Task: estimate the r²SCAN result for the (100) surface of Pr3CoC4 (C2/m) (no spin).
Answer: workfunction 2.51 eV